DFT results

GFN1-xTB (tight binding) run on zinc-blende SiC finished: energy relative to the R3m structure = -15.57 meV/atom